Simulation summary

compound  theory  Vickers hardness (empirical estimate) [GPa]  longitudinal speed of sound in a polycrystal [km/s]  transverse speed of sound in a polycrystal [km/s]  elastic Debye temperature [K]  observed
InSb  MACE-MPA-0 (machine-learned potential)  2.553  3.397  1.763  177.7  Vickers hardness 2.2 GPa (sphalerite, 50 g load), longitudinal speed of sound 3.4 km/s, transverse speed of sound 1.91 km/s (293 K), Debye temperature 200 K (zincblende, from elastic constants)
zinc blende AlP  MACE-MPA-0 (machine-learned potential)  6.701  8.163  4.367  529.1  microindentation hardness 5.5 GPa, Debye temperature 687 K (300 K)